First-principles data

Q: What does r2SCAN+rVV10 give for monoclinic copper molybdate (CuMoO4) (C2/c, #15)?
A: The largest single-site spin moment (m_max) is 0.667 Bohr magnetons.

Q: What does LDA give for trigonal ZrSrSO6 (P312, #149) (remark: doubtful: it includes the strain energy of another functional's geometry)?
A: The enthalpy of formation is -2.59 eV atom⁻¹.

Q: What does optPBE-vdW give for tetragonal CrCa2O4 (I4/mmm, #139)?
A: The total magnetic moment per atom is 0.28 μB per atom.

Task: estimate the r2SCAN result for hexagonal CuAu2Y3Mg3 (P-62m, #189).
Answer: unit-cell edge length a 7.586 Å, cell parameter along the c axis 4.006 Å, ρ 6.630 g/cc, mean distance to the closest neighbouring atom 2.871 Å, shortest center-to-vertex distance in the Cu coordination polyhedron 2.702 Å and longest center-to-vertex distance in the Cu coordination polyhedron 2.702 Å

Task: estimate the OFR2 result for tetragonal NiSr2O2ClI (I4mm, #107).
Answer: total magnetic moment per atom 0.16 μB per atom

Q: What does rVV10 give for orthorhombic Ti3Zr3C2N4 (Pmm2, #25) (remark: doubtful: it includes the strain energy of another functional's geometry)?
A: The enthalpy of formation is -1.46 eV atom⁻¹.

Task: estimate the PBEsol result for monoclinic RuCo4Ir3 (Cm, #8).
Answer: total magnetic moment per atom 0.41 μB per atom

Task: estimate the r2SCAN result for CaCrF6 (Fm-3m).
Answer: total magnetic moment per atom 0.25 μB per atom

Task: estimate the r2SCAN result for AlGeSb (P-3m1).
Answer: unit-cell edge length a 4.266 Å, cell parameter along the c axis 10.58 Å, ρ 4.409 g/cc and mean distance to the closest neighbouring atom 2.601 Å

Task: estimate the Stillinger-Weber (force field) result for orthorhombic Zn3CdSeTe3 (Amm2, #38).
Answer: cell volume per atom 28.1 A^3/atom

Task: estimate the vdW-DF result for orthorhombic CuIrRuNb (Pmmm, #47) (+2.4% (001) biaxial strain).
Answer: electronic density of states near the Fermi level (within about 0.2 eV) 0.993 states/eV per atom, avg. Fermi velocity vF 2.809 10⁵ m/s, strain-induced change in total energy 15.28 meV atom⁻¹ and average in-plane stress (tensile positive) 6.713 GPa

Q: What does r2SCAN give for La4Zn4Al3In (Pm) (-1.5% uniaxial strain along [100])?
A: The electronic density of states near the Fermi level (within about 0.4 eV) is 0.523 states/eV per atom, the strain-induced change in total energy is 1.417 meV atom⁻¹ and the uniaxial stress σ (positive in tension) is -1.310 GPa.

Task: estimate the HSE06+D3 result for monoclinic SeBr3 (Cm, #8).
Answer: calculated bandgap energy 2.30 eV

Task: estimate the r2SCAN result for Rb2CuRhF6 (Fm-3m).
Answer: cell volume per atom 14.4 A^3/atom

Task: estimate the r2SCAN result for orthorhombic Co4HfSc3 (Pmmm, #47) (AFM, alternating (100) planes).
Answer: electronic density of states near the Fermi level (within about 0.4 eV) 0.441 states/eV per atom and largest single-site spin moment (m_max) 1.059 Bohr magnetons

Q: What does HSE06 give for tetragonal Ga2ZnW (I-4m2, #119)?
A: The calculated bandgap energy is 0.00 eV.

Task: estimate the OFR2 result for rhombohedral lanthanum gallate (R-3c, #167) (shear strain of +5.4% between the [0001] and [1-100] directions).
Answer: reciprocal of the direction-averaged inverse hole effective mass 1.293 mₑ, strain-induced change in total energy 8.756 meV atom⁻¹ and shearing stress 4.293 GPa

Task: estimate the MACE-MPA-0 (machine-learned potential) result for V4Si2CN (P-3m1).
Answer: enthalpy of formation -0.65 eV atom⁻¹

Q: What does HSE06+D3(BJ) give for rhombohedral tin diselenide (SnSe2) (R-3m, #166)?
A: The calculated bandgap energy is 0.99 eV.
As measured, SnSe2 (phase not stated) has a band gap of 1.0 eV (indirect, bulk).

Q: What does PBEsol give for monoclinic ZnMgSSe (Pm, #6) (+1.6% (001) biaxial strain)?
A: The lowest ω_opt(Γ) (< 0 if imaginary) is 62.00 cm⁻¹, the average high-frequency dielectric constant is 5.513 and the static refractive index n(0) averaged over directions is 2.348.

Task: estimate the PBEsol result for triclinic Zn3Mg3S5Se (P1, #1) (+2.4% [100] uniaxial strain, lateral dimensions fixed).
Answer: electron effective mass 0.19 mₑ

Q: What does SCAN+rVV10 give for monoclinic FeAsP (P2/m, #10)?
A: The cell volume per atom is 13.5 A^3/atom.

Task: estimate the LDA result for tetragonal Nb5Te4 (I4/m, #87) (+3% [001] uniaxial strain, lateral dimensions fixed) (remark: doubtful: the average over energy may be far from the value at the Fermi level itself, and can even change the other way).
Answer: electronic density of states near the Fermi level (within about 0.2 eV) 0.666 states/eV per atom

Q: What does LAK give for ZrScGa4 (P6/mmm)?
A: The electronic density of states near the Fermi level (within about 0.2 eV) is 0.256 states/eV per atom.